PBE+U gives Sr3Mo2CoO9 (Cmcm) a lattice constant a of 5.808 Å, a lattice constant b of 9.914 Å and a lattice constant c of 13.91 Å.
rev-vdW-DF2 predicts that Ti₄NbN₅ (No. 166) (with the lattice vectors of Hf₄NbN₅) has a density of states within about 0.2 eV of the Fermi level of 0.518 states/eV per atom.
mBJ predicts that Hg₂SSe (No. 156) ((0001) plane strained biaxially by +2%) has a calculated smallest direct gap of 0.323 eV.
PBE gives HfSiO4 (Cmmm) (+2.4% biaxial strain in the (001) plane, other dimensions held) a lowest optical phonon at the zone centre (negative if imaginary) of 163.5 cm⁻¹.
PBEsol predicts that Zn₃O₂Se (No. 187) (pressure: 5 GPa) has a calculated band gap of 0.00 eV.
PBEsol predicts that SnGe₂SiO₈ (No. 44) ((100) plane strained biaxially by +3%) has an energy relative to the unstrained cell of 28.99 meV/atom and a mean in-plane stress, positive in tension of 15.22 GPa.
PBEsol gives α-quartz SiO2 (P3221) (+2% biaxial strain in the (0001) plane, other dimensions held) a mean distance to the nearest neighbour of 1.622 Å, a shortest distance from Si to its first shell of neighbours of 1.622 Å and a longest distance from Si to its first shell of neighbours of 1.624 Å.
LAK predicts that a sheet of BiSb3Te6 (remark: doubtful: it includes the strain energy of another functional's geometry) has a formation energy of -0.05 eV/atom.